Computed values

We ran r2SCAN on TlSe-type InKS2 and found that its formation enthalpy is -1.2 eV/atom.